DFT results

| Formula | Symmetry | System | Method | Remark | Result |
|---|---|---|---|---|---|
| MgY4Te5 | I4/m, #87 | - | LDA | doubtful: it includes the strain energy of another functional's geometry | E_f -1.3 eV per atom |
| BaSrGe4Sb4 | P2/m, #10 | - | SevenNet-0 (machine-learned potential) | - | Hill shear modulus 8.88 GPa; Young's modulus (Voigt–Reuss–Hill average) 24.04 GPa; frequency of the highest optical mode at Γ in the computed cell 137.6 cm^-1; excess enthalpy over a mechanical mixture of R-3m SrGe2Sb2 and R-3m BaGe2Sb2 1.150 meV/atom; Hill-averaged Poisson ratio 0.353; polycrystalline longitudinal elastic wave velocity vl 2.684 km s⁻¹ |
| Ba2Zr3O8 (1 1 0) | C2/m, #12 | 17.2 Å film | LDA | - | electron affinity χ 1.7 eV |
| LaRuIn4 | - | (001) slab, about 15 Å thick (on the ordered crystal's own axes) | r²SCAN | - | work function φ 3.4 eV |
| Na2SnF6 | P-31m | - | HSE06 | - | length of lattice vector a 5.489 Å; lattice constant c 4.777 Å |
| Rb2PdF3Cl (1 1 0) | Amm2, #38 | 5.3 Å film | r2SCAN+SOC | - | electron affinity χ 3.1 eV |
| NiAgCu3 (11-20) | R3m, #160 | 5.2 Å film | EAM (force field) | - | surface energy σ 1.5 J m⁻² |
| Sc5Pt4Zn (1 1 0) | P4/mmm, #123 | 9.4 Å film | optB88-vdW | - | density of states within about 0.2 eV of the Fermi energy 0.683 states/eV per atom |
| AuInSn | F-43m, #216 | - | r2SCAN+SOC | - | density of states within about 0.2 eV of the Fermi energy 0.335 states/eV per atom; average band velocity magnitude at EF 10.57 10⁵ m/s |
| CuGa3Al2O8 | Imm2, #44 | N_O defect (next to 2 Al and 2 Ga), 1 in 16 | r²SCAN | - | theoretical width of the largest electronic gap close to EF 0.883 eV; theoretical energy of the lowest unoccupied state relative to the highest occupied state 0.000 eV |
| La2Rh3Zn | P63/mmc | (10-10) surface, 14.5 Å film | rev-vdW-DF2 | - | work function φ 3.1 eV |
| β-CsBiS2 (0 0 1) | P2_1/c, #14 | 3.6 Å film | HSE12s | - | electron affinity χ 2.0 eV |